First-principles data

formula, symmetry, method, result
orthorhombic Zr3GaO, Cmcm, r2SCAN meta-GGA, rms displacement of O along the a axis at 298 K 0.074 Å; u_rms(O) along b at 298 K 0.072 Å; u_rms of O along c at 298 K 0.072 Å
monoclinic V5S8, C2/m, r2SCAN meta-GGA, rms displacement of V along the a axis at 298 K 0.079 Å; u_rms(V) along b at 298 K 0.076 Å; u_rms of V along c at 298 K 0.076 Å; rms displacement of S along the a axis at 298 K 0.079 Å; u_rms(S) along b at 298 K 0.076 Å; u_rms of S along c at 298 K 0.078 Å